When CoB [P63/mmc] is calculated with HISS, the theoretical VBM–CBM gap is 0.00 eV. Measurements on CoB (Pnma) find a band gap of 0 eV (a metal, no gap). When Nb2PtAl3 [Cmmm] ((001) in-plane biaxial strain of -1%) is calculated with hybrid DFT (HSE06), the theoretical VBM–CBM gap is 0.00 eV. We ran hybrid DFT (HSE06) on ordered Ge0.3Si0.7 [R3m] and found that its theoretical VBM–CBM gap is 1.01 eV. When Ge0.3Si0.7 (alloy, amorphous) is measured, the optical gap is 1.5 eV (film, hydrogenated amorphous alloy). We ran DFT (r2SCAN) on Sn6CSi3 [R3m] and found that its theoretical VBM–CBM gap is 0.00 eV. When Pd2Si [R-3m] is calculated with MS1, the theoretical VBM–CBM gap is 0.00 eV. In the lab, Pd2Si (P-62m) shows a band gap of 0 eV (a metal, no gap). We ran GW (G₀W₀@r²SCAN) on ordered In0.5Al0.5P0.75Sb0.25 [R3m] ((11-20) in-plane biaxial strain of +1%) and found that its theoretical VBM–CBM gap is 1.17 eV. We ran HISS on Zr3Te2Se [R32] and found that its theoretical VBM–CBM gap is 0.00 eV. We ran hybrid DFT (HSE06) on ordered Ba1.5Sr0.5PtI [Pm] and found that its theoretical VBM–CBM gap is 0.00 eV. We ran LDA (VWN) on Ba3MgO4 [Pm-3m] and found that its theoretical VBM–CBM gap is 0.46 eV. We ran WC on LaBiO4 [C2/c] and found that its theoretical VBM–CBM gap is 1.06 eV. We ran hybrid DFT (HSE06) on HgGa4Sb4Te [R3m] and found that its theoretical VBM–CBM gap is 0.45 eV. We ran DSH on BSe [P-3m1] and found that its theoretical VBM–CBM gap is 3.00 eV. We ran DFT (LDA) on BeHgS2 [R3m] and found that its theoretical VBM–CBM gap is 0.76 eV. We ran DFT (PBEsol) on rocksaline MgMoN2 ((0001) in-plane biaxial strain of +2%) and found that its theoretical VBM–CBM gap is 0.37 eV. We ran optPBE-vdW on TiF2Cl2 [P2/c] (at 4.5 GPa) and found that its theoretical VBM–CBM gap is 2.42 eV. We ran hybrid DFT (HSE06) on ordered In0.2Ga0.4Al0.4P [I-4m2] and found that its theoretical VBM–CBM gap is 2.08 eV.